DFT results

| Formula | Symmetry | System | Theory | Electrical resistivity of a square nanowire 8 nm wide at 300 K (r2SCAN, with any SOC correction) [micro-ohm cm] |
|---|---|---|---|---|
| orthorhombic Sc4GaS3 | Cmmm, orthorhombic | spin-orbit: if heavy | r2SCAN | 38.7 |